H:GaP(001)-2×2, reaction SiH4(g) + H* → SiH3* + H2(g) (exchange with a surface group; the molecule's H atom bonds to the surface group's H atom, and the rest of the molecule stays on the surface) at a surface P atom, one H per dimer, 1.18 nm² cell; r²SCAN+rVV10 (remark: not checked against measurements); precursor-state adsorption energy before reaction (negative = bound) -0.25 eV; energy change on going from the separated reactants to the separated products 0.39 eV; reaction energy from separated reactants to adsorbed products, before desorption 0.36 eV; ΔE_des of the gaseous product 0.03 eV
hydroxylated α-cristobalite SiO2(101) with 4.9 single silanols per nm², reaction O-Hf(MeCp)2(OMe)* + NH3 → O-Hf(MeCp)2(NH2)* + MeOH (co-reactant's ligand exchange; following O-H* + Hf(MeCp)2Me(OMe) → O-Hf(MeCp)2(OMe)* + CH4; the grafted Hf is bonded to one O of the surface), 1.63 nm² surface cell; RPBE//r²SCAN+rVV10 (remark: not checked against measurements); precursor-state adsorption energy before reaction (negative = bound) -0.14 eV; energy change on going from the separated reactants to the separated products 0.52 eV; reaction energy for the lowest-energy site found, between separated reactants and separated products 0.34 eV; reaction energy from separated reactants to adsorbed products, before desorption 0.38 eV; ΔE_des of the gaseous product 0.15 eV
Si(100)(2×1) with two F atoms per dimer (one on each Si), etch step (*Si)2(*SiF)Si• + XeF2(g) → (*Si)2(*SiF)SiF + XeF(g) (the dangling bond taking F from XeF2), 1.18 nm² surface cell; HSE06-D3(BJ)//r²SCAN+rVV10 with a CCSD(T) cluster correction (remark: not checked against measurements); adsorption energy of the pre-reaction complex (negative if exothermic) -0.53 eV; ΣE(isolated products) − ΣE(isolated reactants) -3.14 eV; reaction energy from separated reactants to adsorbed products -3.27 eV; E_des of the gaseous product 0.12 eV
hydroxylated m-HfO2(001), OH_br density = 7.6 nm⁻² (br = bridging), reaction O-HfCl3* + H2O → O-HfCl2(OH)* + HCl (co-reactant's ligand exchange; following O-H* + HfCl4 → O-HfCl3* + HCl; the grafted Hf is bonded to two O and one OH of the surface; one surface proton has also moved), 1.06 nm² surface cell; ωB97M-V//r²SCAN+rVV10 (remark: not checked against measurements); precursor-state adsorption energy before reaction (negative = bound) -1.19 eV; energy change on going from the separated reactants to the separated products 0.36 eV; reaction energy for the lowest-energy site found, between separated reactants and separated products -0.09 eV
β-Si3N4 (0001) surface with NH2 and NH densities of 6.0 and 6.0 nm⁻², respectively, reaction N-MoCl4* + N2H4 → N-MoCl3(NHNH2)* + HCl (co-reactant's ligand exchange; following N-H* + MoCl5 → N-MoCl4* + HCl; the grafted Mo is bonded to one N of the surface; one surface proton has also moved), 1.50 nm² surface cell; r²SCAN+rVV10 (remark: not checked against measurements); precursor-state adsorption energy before reaction (negative = bound) -1.04 eV; energy change on going from the separated reactants to the separated products 0.55 eV; reaction energy for the lowest-energy site found, between separated reactants and separated products 0.41 eV; reaction energy from separated reactants to adsorbed products, before desorption 0.16 eV; ΔE_des of the gaseous product 0.40 eV
H-covered 4H-SiC(11-20), reaction SiH3(g) + H* → SiH4(g) (abstraction by a radical) at a surface Si atom, 1.07 nm² cell; ωB97M-V//r²SCAN+rVV10 with a CCSD(T) cluster correction (remark: not checked against measurements); precursor-state adsorption energy before reaction (negative = bound) -0.20 eV; energy change on going from the separated reactants to the separated products -0.04 eV; reaction energy from separated reactants to adsorbed products, before desorption -0.26 eV; ΔE_des of the gaseous product 0.23 eV
bare AlN(10-10), etch step *AlCl2 + Cl2(g) → *AlCl2-Cl + Cl (on 1 Al and 1 N) (Cl2 splitting its Cl-Cl bond; once the site has reacted with 2 Cl2), 0.93 nm² cell; r²SCAN+rVV10 (remark: not checked against measurements); adsorption energy of the unreacted molecule (negative = exothermic) -1.22 eV
fluorinated β-Ga2O3(010) with 11.6 F/nm², ligand transfer F* + NbCl5 → Cl* + NbFCl4, which hands Cl to a top Ga atom (originally bonded to 3 F and 2 O), 1.37 nm² surface cell; rev-vdW-DF2//r²SCAN+rVV10 (remark: not checked against measurements; the surface is metastable, as it has a lower form); adsorption energy of the unreacted molecule (negative = exothermic) -1.61 eV; reaction energy from the separated reactants to the adsorbed products, before desorption -1.17 eV